First-principles data

Compound; Symmetry; System; Theory; Volume [Å³/atom]
Sn7Ge; P-43m; -0.75% biaxial strain in the (110) plane; DFT-LDA; 31.2
HoCrC2; Cmcm; -; GGA-PBE; 11.6